Computed values

cubic Y2O3 (Ia-3), hydrogen–oxygen defect pair (H_{i}–O_{i}), charge 0, spin 1/2, about C1 symmetry, nucleus: Y with 7 O at 2.25 to 2.36 Å, 2.25 Å from the atom with the most spin; PBEsol on HSE06 geometries (remark: this charge is never the stable one; the isotropic part lacks core polarization); A_iso(⁸⁹Y) 6.14 MHz; axial component b of the ⁸⁹Y hyperfine tensor (where A∥ = a + 2b) -0.71 MHz